Computed values

With hybrid DFT (HSE06), we obtain for O_i in an m-HfO₂(010) stack between TiN(001) electrodes with 7.5 O/nm² in excess (in m-HfO₂, 5.5 Å from the electrode surface plane at interface 1, areal density 9.4×10¹³ cm⁻²) (remark: one site in one model; includes a wider rearrangement of the stack; a lone defect's would differ; far spins add noise; only one void was searched; not checked against measurements) a formation energy at the electrode's Fermi level (against O2 molecules) of -0.54 eV.